compound & space group & system & method & remark & result \\
\hline
(110) YGe$_{3}$ surface & Cmcm & Y termination above Ge & r2SCAN meta-GGA & - & surface energy σ 1.14 J/m2 \\
W$_{3}$MoSe$_{8}$ & P$\bar{6}$m2 & W-site vacancy, site 1a at 0 0 0, in the growth that favours it most & r2SCAN+rVV10 with HSE06 band edges & further charges may be stable & defect formation enthalpy with the Fermi energy at midgap 3.28 eV \\
Ga2O3 & - & Ni migration by the interstitial mechanism, β-phase, charge +1, unpaired electrons: 1 & r2SCAN meta-GGA & this method missed its lab check & migration energy E$_{m}$ parallel to [0 1 0] 0.08 eV \\
(11$\bar{2}$0) La$_{3}$PdAg$_{2}$In$_{3}$ surface & P$\bar{6}$2m & a half layer of In termination above PdAg$_{2}$ & r2SCAN meta-GGA & - & work function Φ 4.06 eV \\
(101) BaCu$_{2}$Sb$_{2}$ surface & I4/mmm & Sb termination above Cu, Ba and Sb & r2SCAN meta-GGA & - & directionally averaged tensile surface stress 1.4 N/m \\
CaAs2O6 & P-31m & Si on As's site & r2SCAN with HSE06 band edges & further charges may be stable & acceptor ionization energy (0/-1) 1.92 eV; trap depth E$_{c}$ − E$_{t}$ (0/-1) 3.79 eV \\
α-Al$_{2}$O$_{3}$ & R$\bar{3}$c & O–C defect pair (O$_{i}$–C$_{Al}$) & r2SCAN meta-GGA & - & trap level E$_{t}$ − E$_{v}$ (+2/+1) 0.86 eV; trap level E$_{t}$ − E$_{v}$ (+1/-1) 2.09 eV; trap level E$_{t}$ − E$_{v}$ (-1/-3) 4.62 eV \\
L21 Co$_{2}$FeAl & - & W at infinite dilution & r2SCAN meta-GGA & it replaces Fe; with a chemical potential of -0.5 eV for the replaced atom & enthalpy of dissolution of the solute from its elemental form 0.26 eV \\
(10$\bar{1}$10) Hf$_{5}$CN$_{4}$ surface & R$\bar{3}$m & Hf$_{5}$CN$_{4}$ termination above Hf$_{5}$CN$_{4}$ & r2SCAN meta-GGA & - & directionally averaged tensile surface stress 4.1 N/m \\
wurtzite AlN & P63mc & Pd on Al's site & r2SCAN with HSE06 band edges & - & trap level E$_{t}$ − E$_{v}$ (+2/+1) 0.50 eV; trap depth E$_{c}$ − E$_{t}$ (+2/+1) 5.10 eV; trap level E$_{t}$ − E$_{v}$ (+1/0) 1.45 eV; donor ionization energy (+1/0) 4.15 eV; acceptor ionization energy (0/-1) 2.80 eV; trap depth E$_{c}$ − E$_{t}$ (0/-1) 2.80 eV \\
(001) La$_{2}$FeCoSi$_{2}$ surface & P$\bar{4}$m2 & La termination above Si & r2SCAN meta-GGA & - & work function Φ 2.14 eV \\
(001) ScMn$_{2}$ surface & Cmcm & Sc termination above 3 Mn & r2SCAN meta-GGA & - & work function Φ 2.69 eV \\